Computed values

| Crystal | Method | Remark | Relative stability of substitutional Zr (energy above the lowest-energy Zr state there) [eV] | Energy of substitutional Zr paired with an Rh-site vacancy, relative to the lowest-energy Zr state there [eV] |
|---|---|---|---|---|
| volume diffusion of zirconium in rhodium | DFT-PBEsol | the same calculation in r2SCAN missed its lab check | 0.00 | 1.87 |